Within DFT-LDA, cubic Nb6RuIr in Pm-3, No. 200 is found to have a B_0 of 242 GPa.

cubic Ba2AuBi in Fm-3m, No. 225 was studied in GAM (remark: without LO-TO splitting), where its maximum zone-center phonon frequency (no LO-TO splitting) equals 80 cm-1.

Pb2Be4S3Se3 in P3m1 (on the lattice of Hg2Be4S3Se3) was studied in r²SCAN, where its calculated band gap equals 0.24 eV.

rhombohedral Cs2Rb2BeAsP in R3m, No. 160 (+2.25% (0001) biaxial strain, out-of-plane dimension fixed) was studied in r²SCAN+D3(BJ)-ATM (remark: doubtful), where its static dielectric constant κ equals 8.7.

tetragonal LaNaOS in P4/nmm, No. 129 was studied in HSE, where its E_form equals -2.46 eV atom⁻¹.

Cs2Sn2Cl5I in Amm2 was studied in SevenNet-l3i5 (machine-learned potential), where its E_form equals -1.42 eV atom⁻¹.

monoclinic Au2SnS3 in Cc, No. 9 was studied in HSE, where its cell volume per atom equals 26.6 Å³/atom.

rhombohedral MgZn4Se3Te2 in R3m, No. 160 was studied in r²SCAN, where its m_h* (harmonic average over directions) equals 0.300 m₀.

cubic WO2 in Fm-3m, No. 225 (under biaxial strain of +0.5% in the (001) plane) was studied in PET-MAD-S 1.6 (machine-learned potential), where its frequency of the lowest Γ-point optical mode (negative values denote imaginary frequencies) equals 399.8 cm-1.

Within r²SCAN, Ba2LuPO6 in Fm-3m (on the lattice of Ba2LuSbO6) is found to have a mean nearest-neighbour (NN) spacing of 2.107 Å and a ⟨d⟩ from the P site to its 6 NNs of 1.824 Å.

Within MACE-MPA-0 (machine-learned potential), monoclinic Ag2Fe2SeTe3 in C2, No. 5 (remark: not the ground state) is found to have a cell volume per atom of 28.4 Å³/atom.

Within PET-MAD-S 1.6 (machine-learned potential), cubic HfZr3Ru4Sb4 in P-43m, No. 215 is found to have a cell volume per atom of 21.0 Å³/atom.

Ga2AlNSb2 in P3m1 was studied in DFT-LDA, where its frequency of the lowest Γ-point optical mode (negative values denote imaginary frequencies) equals 40.99 cm-1.

Within GGA-PBEsol, monoclinic Sc3BiSbTe in C2/c, No. 15 (remark: doubtful: it relaxed to a cell whose proportions differ from the given one's by over 8%) is found to have an electronic density of states near the Fermi level (within about 0.4 eV) of 0.453 states/eV per atom, a frequency of the highest optical mode at Γ in the computed cell of 220.8 cm-1 and a ΔH_mix relative to Sc3Sb2Te (Immm) and Sc3Bi2Te (Immm) of 0.102 meV per atom.

Cd2Hg2SeTe3 in P3m1 was studied in r²SCAN, where its E_form equals -0.38 eV atom⁻¹.

Within GGA-PBEsol, CsKS in R-3m is found to have a calculated band gap of 2.15 eV.